## argutite (germanium oxide), Ir$_{\mathrm{Ge}}$, in its lowest form at each charge
HSE06 hybrid DFT results
remark: the supercell may bias an open shell's anisotropy; not checked against measurements
slope of the formation energy with tensile biaxial strain in the (001) plane (charge 0): -25 meV/%
slope of the formation energy with tensile strain under uniaxial stress along [100] (charge 0): -7 meV/%

## baddeleyite-type hafnium dioxide, Li$_{\mathrm{i}}$-Sc$_{\mathrm{Hf}}$ complex, in its lowest form at each charge
HSE06 hybrid DFT results
remark: the supercell may bias an open shell's anisotropy; not checked against measurements
slope of the formation energy with tensile biaxial strain in the (001) plane (charge +1, Fermi level at the valence band top): -26 meV/%
slope of the formation energy with tensile strain under uniaxial stress along [100] (charge +1, Fermi level at the valence band top): -11 meV/%

## alpha-aluminium oxide (R$\bar{3}$c), Y$_{\mathrm{Al}}$-La$_{\mathrm{Al}}$ complex, in its lowest form at each charge
DD-r2SCAN results
remark: the supercell may bias an open shell's anisotropy; not checked against measurements
slope of the formation energy with tensile biaxial strain in the (001) plane (charge +1, Fermi level at the valence band top): -993 meV/%
slope of the formation energy with tensile strain under uniaxial stress along [100] (charge +1, Fermi level at the valence band top, minimum over orientations): -400 meV/%
slope of the formation energy with tensile strain under uniaxial stress along [100] (charge +1, Fermi level at the valence band top, maximum over orientations): -323 meV/%

## rutile stannic oxide (P4$_{2}$/mnm), Tc$_{\mathrm{Sn}}$, in its lowest form at each charge
DD-r2SCAN results
remark: the supercell may bias an open shell's anisotropy; not checked against measurements
slope of the formation energy with tensile biaxial strain in the (001) plane (charge +1, Fermi level at the valence band top): 89 meV/%
slope of the formation energy with tensile strain under uniaxial stress along [100] (charge +1, Fermi level at the valence band top): 18 meV/%

## monoclinic gallia, Ge$_{\mathrm{Ga}}$-Fe$_{\mathrm{Ga}}$ complex, in its lowest form at each charge
DD-r2SCAN results
remark: the pair may not be bound; the supercell may bias an open shell's anisotropy; not checked against measurements
slope of the formation energy with tensile biaxial strain in the (001) plane (charge +2, Fermi level at the valence band top): 48 meV/%
slope of the formation energy with tensile strain under uniaxial stress along [100] (charge +2, Fermi level at the valence band top): 35 meV/%

## monoclinic ZrO2 (P21/c), Cl on O's site next to Ta on Zr's site, in its lowest form at each charge
HSE06 hybrid DFT results
remark: the supercell may bias an open shell's anisotropy; not checked against measurements
slope of the formation energy with tensile biaxial strain in the (001) plane (charge +1, Fermi level at the valence band top): -169 meV/%
slope of the formation energy with tensile strain under uniaxial stress along [100] (charge +1, Fermi level at the valence band top): 20 meV/%

## beta-Si3N4 (P63/m), Al on Si's site next to C on Si's site, in its lowest form at each charge
DD-r2SCAN results
remark: the supercell may bias an open shell's anisotropy; not checked against measurements
slope of the formation energy with tensile biaxial strain in the (001) plane (charge 0): -147 meV/%
slope of the formation energy with tensile strain under uniaxial stress along [100] (charge 0, minimum over orientations): -120 meV/%
slope of the formation energy with tensile strain under uniaxial stress along [100] (charge 0, maximum over orientations): 66 meV/%